DFT results

Within r2SCAN, a (107) slab of tetragonal Pd3Ni2 (space group I4/mmm) is found to have a work function Φ of 4.86 eV. Within r2SCAN, cubic Fe2NbHf3 (space group Fd-3m) is found to have a net magnetization of 0.00 μB/atom.